Calculations on an oxygen–zirconium divacancy in zircon (ZrSiO₄) (charge -2, atom: Zr with 7 O at 1.98 to 2.44 Å, 2.3 Å from the defect) with PBEsol ΔSCF on r2SCAN geometries (remark: such values missed their lab check, which had only other elements) yield a ΔEB(Zr 3d) relative to the perfect crystal of -0.36 eV.
Calculations on a Zr atom (bonded to 7 O at 2.00 to 2.33 Å; 3.0 Å from the defect's centre; 1.1 Å into the orthorhombic Hf0.5Zr0.5O2 from the interface) at interstitial H (charge +1; 1.4 Å into the amorphous SiO2 from the interface) in a stack of (100)-oriented orthorhombic Hf₀.₅Zr₀.₅O₂ on amorphous SiO₂ with r2SCAN ΔSCF on HSE06 geometries (remark: atoms' shifts narrowly missed their lab check; one small model of the interface; the alloy is an ordered stand-in) yield a Zr 3d core-level shift relative to the same atom in the defect-free structure of 0.57 eV.